{"compound": "the reaction Ru(dmpd)* + H* → Ru* + Hdmpd* on Ru(10-15)", "system": "Hdmpd: 2,4-dimethyl-1,3-pentadiene, dmpd: 2,4-dimethylpentadienyl", "method": "r2SCAN+rVV10//rev-vdW-DF2", "remark": "the same calculation in rev-vdW-DF2 missed its lab check; the saddle is only one stage's, and another may be higher; DFT didn't follow the whole path", "activation energy relative to the separately adsorbed reactants [eV]": 1.33}
{"compound": "aqueous cleavage of the Si-N bond of SiF-NH at a corner of the cage Si4(NH)6, whose other corners bear H (a cluster model of silicon nitride) by water", "system": "associative pathway in pure water, 3 extra explicit H2O", "method": "PBE0-D3(BJ)/SMD//B3LYP-D4", "remark": "this method missed its lab check; ωB97M-V's Si-N barriers are far below those from measured etch rates", "overall free-energy barrier ΔG‡ (25 °C, largest climb from the reactants or any earlier minimum) [kJ/mol]": 68.4, "log10 of the Eyring rate constant per bond (s⁻¹) in pure water at 25 °C": 0.8}